Calculated properties

Q: What does PBEsol give for YInSc2Al2N6 in Cm?
A: The low-frequency dielectric constant is 42.5.

Q: What does r2SCAN+D3(BJ) give for HfCl2I2 in P2/c?
A: The E_form is -1.74 eV atom⁻¹.